DFT results

non-crystalline SiO2 with 4.1 surface OH groups per square nanometer, bis(acetylacetonato)dicarbonylruthenium adsorbed, 1.45 nm² surface unit cell
functional: transition-state theory on rev-vdW-DF2//r²SCAN+rVV10
remark: not checked against measurements; one patch of a glass that a learned potential made; the slab has a lower form
Arrhenius parameter E_a of molecular desorption at 250 °C: 1.12 eV
log10(k_des/s⁻¹) for molecular desorption at 150 °C: 7.1
log10(k_des/s⁻¹) for molecular desorption at 250 °C: 9.7
log10(k_des/s⁻¹) for molecular desorption at 350 °C: 11.4
log10(k_des/s⁻¹) for molecular desorption at 450 °C: 12.6